SevenNet-l3i5 (machine-learned potential) run on PtLa2O2 (I4/mmm, #139) (remark: without LO-TO splitting) finished: top optical phonon = 433 cm-1
GFN1-xTB (tight binding) run on ordered GaP0.8Sb0.2 (Imm2, #44), -0.5% (100) biaxial strain (remark: without LO-TO splitting) finished: top optical phonon = 343 cm-1